r2SCAN meta-GGA gives Fe3CaSr2Si6 (space group C2/m) a bulk modulus of 96 GPa. In experiments on GeBi2Te4 (R-3m), the band gap is 0.18 eV. DD-RSH-CAM predicts that GeBi2Te4 (space group R-3m) has a calculated smallest direct gap of 0.815 eV.